Calculated properties

According to PBE+D3(BJ), rhombohedral Zn₂PBr (No. 160) ((0001)-plane biaxial strain: +2%) has a lattice constant a of 4.065 Å, a lattice constant c of 20.13 Å, a density of 4.179 g/cm³, a mean distance to the nearest neighbour of 2.379 Å, a shortest distance from Br to its first shell of neighbours of 2.662 Å and a longest distance from Br to its first shell of neighbours of 2.662 Å.
According to SCAN, a 2D slab of GaSe (ε_biax = +0.75% in plane) has an energy relative to the unstrained cell of 1.205 meV/atom and a mean in-plane stress, positive in tension of 0.860 N/m.
According to PBE, tetragonal ZrAgZnC₂ (No. 119) has a density of states within about 0.2 eV of the Fermi level of 0.436 states/eV per atom, an elastic constant C11 of 129.8 GPa, an elastic constant C12 of 100.9 GPa, an elastic constant C13 of 55.37 GPa, an elastic constant C33 of 150.3 GPa and an elastic constant C44 of -1.13 GPa.
At the r²SCAN level, cubic ScGd (No. 221) (remark: not the ground state) shows a net magnetic moment of 3.66 μB per atom.
At the PET-OMat-S (machine-learned potential) level, Hf3TiO8 (Immm) (+1.5% uniaxial strain along [100]) shows a volume of 12.3 Å³ per atom.
At the r²SCAN level, tetragonal Ba₂FeNbO₆ (No. 123) (in the ferromagnetic phase) shows a density of states within about 0.4 eV of the Fermi level of 0.108 states/eV per atom, a spin polarisation near the Fermi level of -43.57 % and a largest spin moment on one atom of 4.025 μB.
At the PBEsol level, HfSnO4 (P21/m) shows a mean electron effective mass of 0.40 electron masses.
At the PBE level, rhombohedral CoNiC₂O₆ (No. 148) ((10-10)-plane biaxial strain: -0.8%) shows a volume of 9.3 Å³ per atom.
At the PBE level, hexagonal TaB₂ shows a lowest optical phonon at the zone centre (negative if imaginary) of 401.6 cm⁻¹.
At the PBE level, hexagonal TaMoCo₆ (No. 187) (under 2.5 GPa) shows a calculated band gap of 0.00 eV.
According to r²SCAN, tetragonal CoNiAl₂ (No. 123) has a density of states within about 0.2 eV of the Fermi level of 0.346 states/eV per atom, a mean Fermi velocity of 6.525 10⁵ m/s, a spin polarisation near the Fermi level of 21.21 % and a largest spin moment on one atom of 0.774 μB.
At the LDA level, trigonal Pb₅Ge₂Si₅ (No. 156) (under 8 GPa) shows a density of states within about 0.4 eV of the Fermi level of 0.356 states/eV per atom.